Computed values

Within r2SCAN+rVV10, an unsupported 6-cation-layer (001) slab cleaved from ferroelectric o-HfO₂ (Pca21) (polar direction c, 26 Å² surface cell with 1 H⁺ attached to the negative face and 1 F⁻ to the positive face) (remark: not checked against measurements) is found to have a polar displacement ratio u_mid/u_bulk (mid-film component along u_bulk) of 110 %, an in-plane polar displacement of cations relative to anions at the film centre (magnitude) of 0.008 Å and a u_cation − u_anion at the slab center, projected on the normal pointing to the positive face of 0.316 Å. Within r2SCAN+rVV10, an unsupported 8-cation-layer (100) slab cleaved from ferroelectric o-ZrO₂ (Pca21) (polar axis [001], F-substituted surfaces, 2 O per 26 Å² on each face exchanged for 2 F apiece) (remark: not checked against measurements) is found to have a polar displacement ratio u_mid/u_bulk (mid-film component along u_bulk) of 101 %, an in-plane polar displacement of cations relative to anions at the film centre (magnitude) of 0.291 Å and a magnitude of the out-of-plane cation–anion polar displacement at the film center of 0.000 Å. an unsupported 4-cation-layer (010) slab cleaved from ferroelectric o-Hf₀.₅Zr₀.₅O₂ (Pca21) (polar axis c, Hf and Zr in alternate planes, in-plane lattice relaxed, with areas as cut, bare) was studied in r2SCAN+rVV10 (remark: not checked against measurements), where its polar displacement ratio u_mid/u_bulk (mid-film component along u_bulk) equals 112 %, its in-plane polar displacement of cations relative to anions at the film centre (magnitude) equals 0.323 Å and its magnitude of the out-of-plane cation–anion polar displacement at the film center equals 0.000 Å. Within r2SCAN+rVV10, free-standing wz-AlN(101̄0) (bulk space group P6_3mc, thickness of 6 cation layers) (double-sided adsorption, 2 HCl per side per (2×1) cell of 31 Å²) (remark: not checked against measurements) is found to have a polar displacement ratio u_mid/u_bulk (mid-film component along u_bulk) of 100 %, an in-plane polar displacement of cations relative to anions at the film centre (magnitude) of 0.588 Å and a magnitude of the out-of-plane cation–anion polar displacement at the film center of 0.000 Å.